Computed values

GeBiSbSe4 [R3m], two-dimensional structure, 1-layer; LDA (remark: doubtful); IP 5.8 eV
NiAs-type CrTe(11-20) slab [P6_3/mmc], slab thickness = 6.1 Å; PBEsol; electronic density of states near the Fermi level (within about 0.4 eV) 0.596 states/eV per atom; spin polarization P close to the Fermi level 34.83 %; largest atomic spin magnetic moment 3.449 μ_B
SnCu2MgSe4(1 0 0) slab [C2/m], slab thickness = 12.6 Å; PBEsol (remark: doubtful: it includes the strain energy of another functional's geometry); surface energy γ 0.3 J/m²
Pb2SeTe [P-1], Sb replacing Se (Sb_Se), 1 out of 8; r2SCAN (remark: doubtful: the cells may differ in a second way, such as a distortion that only some of them made, so their differences needn't come from the stated change); substitution energy E_sub 1.8 eV
Ga2LiNaTe4 [I-4]; PBEsol; heat of formation -0.5 eV per atom
Ga2InScO6 [R3], neutral Ga vacancy (V_Ga) (site 2 of 2), relative to the pure elements, supercell of 40 atoms; LDA (remark: doubtful: it includes the strain energy of another functional's geometry); formation energy E_f 9.4 eV
NaLiPd6 [C2/m], Pt substituting for Pd (next to 3 Li, 1 Na and 8 Pd), under +2% of biaxial strain in the (001) plane ({101} on the underlying tetragonal axes), 8.33% Pt; optB88-vdW; electronic density of states near the Fermi level (within about 0.4 eV) 0.955 states/eV per atom
NbTaSc2O8 [Immm]; SevenNet-0 (machine-learned potential); K0 179 GPa
Ti2BC(0 1 0) slab [P2_1/m], slab thickness = 9.1 Å; r2SCAN; surface energy γ 3.6 J/m²
Tl [P6_3/mmc], Sn at a substitutional site (Sn_Tl), 1 out of 36; PBEsol; lattice parameter a 3.478 angstrom; c-axis lattice parameter 5.469 angstrom; doped-site bond distance d_avg, averaged over the 12 nearest neighbours 3.412 angstrom; relative change in mean atomic volume -0.296 %
GaAlP2 [P-4m2], N replacing P (N_P), 1 out of 16; MACE-MPA-0 (machine-learned potential); substitution energy E_sub 0.2 eV
alpha-ThSi2-type LaSi2 [I41/amd], Lu substituting for La, 1 in 10; PBE; electronic density of states near the Fermi level (within about 0.4 eV) 0.498 states/eV per atom
NbTiZr2N4(0 1 0) slab [C2/m], slab thickness = 4.7 Å; PBEsol; electronic density of states near the Fermi level (within about 0.2 eV) 0.563 states/eV per atom
SrAs2O6(11-20) slab [P-31m], slab thickness = 7.4 Å; MACE-MPA-0 (machine-learned potential); surface energy γ 0.9 J/m²
hcp Cu(0001) slab [P6_3/mmc], slab thickness = 14.9 Å; revPBE; electronic density of states near the Fermi level (within about 0.2 eV) 0.342 states/eV per atom
InAlPSb [R3m]; PBE (remark: doubtful: the gap is so narrow that the bands may be crossed or inverted); calculated E_gap 0.1 eV